Task: estimate the PET-OMat-S (machine-learned potential) result for triclinic calcium pyrovanadate (Ca2V2O7) (P-1) (uniaxially strained by -1.5% along [010]).
Answer: strain energy Es 1.114 meV/atom and σ (uniaxial, tension positive) -1.717 GPa

Task: estimate the DFT-LDA result for cinnabar-type HgSe (P3221) (+3% biaxial strain in the (11-20) plane).
Answer: strain energy Es 9.923 meV/atom and mean in-plane stress σ∥ (positive = tensile) 2.094 GPa